r²SCAN on r²SCAN+rVV10 geometries run on Zr(Hf) substitutional point defect at the 180° domain wall with (100) wall plane in FE orthorhombic Pca2_1 Hf0.5Zr0.5O2, wall preserving the tetragonal pattern and polar-layer registry, alternating cation layers stacked along c, defect of charge 0 at (0, 0, 0) in the nonpolar parent cell, one per 51 Å² of wall (remark: not checked against measurements) finished: size of its energy difference between the two domains = 0.002 eV